{"compound": "orthorhombic Co₂AlSi₂", "space_group": "Cmcm", "method": "r2SCAN", "total magnetic moment per atom [μ_B/atom]": 0.00}
{"compound": "orthorhombic Pb₂PtO₆", "space_group": "Pnnm", "system": "without spin polarization", "method": "r2SCAN", "E_f [eV per atom]": -0.82}